DFT results

## zircon-type GdVO₄
r²SCAN+U, with HSE06's ε∞ results
ω_max(Γ) with LO–TO splitting: 969 cm^-1
Δn(0): 0.739

## spinel Y2CdTe4 (space group Fd-3m)
r2SCAN results
ΔEf: -1.36 eV per atom

## CaY₂O₄ (space group Pnma, orthorhombic)
PBE0 results
electronic part of the relative permittivity (εel): 3.69
lowest Γ-point optical vibrational wavenumber: 60 cm^-1
ω_max(Γ) with LO–TO splitting: 668 cm^-1

## MnNi3Ga (space group Cmmm), double counting: fixed, bands: r2scan, kelvin: 600, wavelength: 5000
r²SCAN+DMFT at 600 K with a fixed double counting results
PM-phase bandgap Eg in the DMFT calculation of optical spectra: 0.0 eV
reflectivity at 5000 nm (DMFT): 82 %
α(5000 nm) from DMFT: 25.9 per μm
DMFT optical conductivity integrated up to 0.5 eV, normalized to the band-structure value: 91 %
solar-weighted absorptance of a smooth, flat surface from dynamical mean-field theory: 35.7 %
daylight transmittance of a 10 nm film of the metal from dynamical mean-field theory: 24 %